HSE predicts that Ge$_2$Te$_3$ (R$\bar{3}$) has a computed lowest direct bandgap of 1.76 eV.